Pb2SeS3 (Pm) by GGA-PBEsol (remark: doubtful) → static dielectric constant ε_0 24.7
CsNaCl2 (P4/nmm) by GGA-PBEsol → static dielectric constant ε_0 8.6
GaN (R3m) by r²SCAN → static dielectric constant ε_0 9.9; vs measured: GaN (hexagonal, P63mc): static permittivity 9 (298 K)
AgBiSTe (R3m) by r²SCAN → static dielectric constant ε_0 97.7
chalcopyrite CuBSe2 (I-42d) by SOGGA11 (remark: doubtful) → static dielectric constant ε_0 11.1
AlGa3S2Se4 (Cm) by GGA-PBEsol → static dielectric constant ε_0 8.2
Sr2NF (Fd-3m) by r²SCAN → static dielectric constant ε_0 20.9
La2AlGaO6 (R-3) by r²SCAN → static dielectric constant ε_0 27.6
MgZn3SeTe3 (R3m) by GGA-PBEsol → static dielectric constant ε_0 10.3
SrClI (P4/nmm) by r²SCAN → static dielectric constant ε_0 10.9
LuMoO4Cl (P-1) by r²SCAN → static dielectric constant ε_0 9.0
Na7BiO6 (R3) by GGA-PBEsol → static dielectric constant ε_0 9.5
Li3PSe4 (P-43m) by GGA-PBEsol → static dielectric constant ε_0 4.2
Mg2Cd2SSe3 (P3m1), biaxially strained by +2% in the (11-20) plane by GGA-PBEsol (remark: doubtful) → static dielectric constant ε_0 8.9
zincblende SiC, +0.75% [110]/[001] shear strain by GGA-PBEsol → static dielectric constant ε_0 10.4; vs measured: unstrained SiC (3C, F-43m): static permittivity 9.6
MgAs2 (I4122) by GGA-PBEsol (remark: doubtful) → static dielectric constant ε_0 16.2